r2SCAN+U+rVV10 run on MgV2F12 [P-3] finished: bulk modulus = 22 GPa
DFT-r2SCAN run on Sr5Si2N6 [#12], (1 1 -1)-oriented surface finished: surface energy = 0.75 J/m²
DFT-r2SCAN run on Mg3Ga2P4 [R-3m] finished: density = 3.03 g/cm³, energy above competing phases = 234 meV/atom, cohesive energy = 3.17 eV/atom
the study of a defect (r2SCAN, along one configuration coordinate) run on ordered RbCuTe0.5S0.5 [#11], Ni_{Cu} finished: room-temperature width of the acceptor's emission band = 0.23 eV
DFT-r2SCAN run on YRh3Be [#221] finished: density = 8.95 g/cm³, energy above competing phases = 132 meV/atom, cohesive energy = 5.43 eV/atom, states at Fermi level = 0.73 per eV per atom
DFT-r2SCAN run on YMg2Au [#63], (0 1 0)-oriented surface finished: work function = 2.96 eV
r2SCAN, against HSE06's band edges run on Y2W3O12 [#198], Cu_{i} finished: defect's donor level, below the conduction-band bottom = 1.20 eV, defect's acceptor level, above the valence-band top = 5.25 eV, defect's deepest level, from the nearer band edge = 1.48 eV
DFT-r2SCAN run on LuPtSn [F-43m] finished: bulk modulus = 111 GPa
LAK run on Ba20Ca20Mg18Al3P39 [#8] finished: energy above competing phases = 24 meV/atom
DFT-PBEsol run on rock-salt VC [Fm-3m] finished: magnetic moment = 0.00 μB per atom
DFT-r2SCAN run on BaHf2ZrN4 [R-3m], (0001) surface finished: work function = 2.81 eV
r2SCAN+D4 run on Y3SiTe6 [C2/m] finished: shear modulus = 12 GPa, Young's modulus = 29 GPa
DFT-HSE06 run on Mg3WN4 [#186] finished: magnetic moment = 0.00 μB per atom
DD-RSH-CAM with spin-orbit coupling run on Hf3CO4 [Pnma] finished: calculated excess of the least direct gap over the band gap by DD-RSH-CAM = 0.00 eV
derived from a search for surface states (r2SCAN) run on wurtzite AlAs [P63mc] (remark: may differ on a face or cut of like energy) finished: share of the crystal's semilocal gap that the face keeps = 86 %
DFT-r2SCAN run on Y5Ni10Al2 [#8] finished: volume = 16.1 Å³ per atom